Computed values

crystal & symmetry & functional & calculated band-gap energy [eV] \\
\hline
Zn₄SiTe₆ & P2₁, No. 4 & hybrid DFT (HSE06) & 1.77 \\